Crystal & Symmetry & Theory & Remark & Energy of mixing from InGaN2 and InGaAs2 in the Pmc21 structure [meV/atom] \\
\hline
In2Ga2AsN3 & Pm & AM05 & doubtful: it includes the strain energy of another functional's geometry & 220.7 \\